First-principles data

| Formula | Case | Theory | Remark | Result |
|---|---|---|---|---|
| Si(110):H (1 H per top Si) | etch step (*Si)(*SiH)SiF2 + H2O2(g) → (*Si)SiF2(OH) + *SiH(OH) (H2O2 breaking the Si-Si chain bond; once the site has reacted with 1 HF), supercell cross-section 1.25 nm² | HSE06-D3(BJ)//r2SCAN+rVV10 | its k-points omit Γ, so the gap may be too wide | computed gap between the highest occupied and lowest unoccupied levels of the thin slab before reaction, including surface states 2.49 eV; slab valence band maximum (VBM) including surface states, relative to vacuum, before reaction -5.75 eV; E_LUMO (slab, before reaction, vs. vacuum) -3.26 eV; computed E_LUMO − E_HOMO of the reacted thin slab (surface states counted, any gas product removed) 2.47 eV; top of the slab's occupied states relative to vacuum at the end of the step, with any evolved gas removed -5.56 eV; vacuum-aligned lowest unoccupied level of the product slab, free of gaseous products -3.09 eV |
| α-cristobalite SiO2(101) surface with 4.9 single silanols/nm² | etch step (*O)2(*S)SiF + CH3F(g) → (*O)2SiF2 + *S(CH3) (CH3F breaking the Si-S back bond; S in place of one of the site's O neighbours), supercell cross-section 1.63 nm² | HSE06-D3(BJ)//r2SCAN+rVV10 | - | computed gap between the highest occupied and lowest unoccupied levels of the thin slab before reaction, including surface states 6.44 eV; slab valence band maximum (VBM) including surface states, relative to vacuum, before reaction -7.88 eV; E_LUMO (slab, before reaction, vs. vacuum) -1.44 eV |
| (0001) surface of β-Si3N4 terminated by NH2 (6.0 nm⁻²) and NH (6.0 nm⁻²) | etch step (*N)2(*NH)SiF + PF5(g) → (*N)2SiF2···*NH(PF4) (PF5 adding across the Si-N back bond (to *NH)), supercell cross-section 1.50 nm² | HSE06-D3(BJ)//r2SCAN+rVV10 | - | computed gap between the highest occupied and lowest unoccupied levels of the thin slab before reaction, including surface states 4.30 eV; slab valence band maximum (VBM) including surface states, relative to vacuum, before reaction -5.05 eV; E_LUMO (slab, before reaction, vs. vacuum) -0.74 eV |